Compound, Symmetry, Functional, Magnetic moment per atom [Bohr magnetons per atom]
MnFe2InC, C2/m, DFT (r2SCAN), 0.0
Sr2Fe2OS2F2, I4/mmm, DFT (r2SCAN), 0.0
YbIrF6, Fm-3m, DFT (r2SCAN), 0.1
La3Zn8, Immm, DFT (r2SCAN), 0.1
Mn4NiAuN2, P-6m2, DFT (r2SCAN), 0.0
Ba3SrY8Cu4O20, Pm, DFT (r2SCAN), 0.0
VMnFeCo, F-43m, DFT (r2SCAN), 1.2
MnRhPdCu, Pma2, DFT (r2SCAN), 0.0
K3CrS4, Fmm2, r²SCAN+rVV10, 0.1
BaEuCu2S2F2, P4mm, DFT (r2SCAN), 0.9
K2CrHf2Se6, C2/m, r²SCAN+rVV10, 0.0
Fe3O2(PO4)2, P2_1/c, r²SCAN+U, 0.0
MgCrP4O12, C2/c, r²SCAN+U, 0.2
Ti5AlSn2, I4/mcm, DFT (r2SCAN), 0.0
RbNiPaTe3, P21/m, r²SCAN+rVV10, 0.0
V2AlSb3, P-4m2, DFT (r2SCAN), 0.0
CuZnF6, P-31c, DFT (r2SCAN), 0.1
Sr2HfNbO6, P4/mmm, DFT (r2SCAN), 0.0
RbMnOsO6, P312, DFT (r2SCAN), 0.0
CaNiNb2N4, Cmcm, DFT (r2SCAN), 0.0
ZrCo2Ni, Cmcm, DFT (r2SCAN), 0.0
NiPd4Cu5, P4/mmm, DFT (r2SCAN), 0.1
Na3Li3MnBr8, R-3m, r²SCAN+U+rVV10, 0.0
MnNiPtAl, F-43m, DFT (r2SCAN), 1.2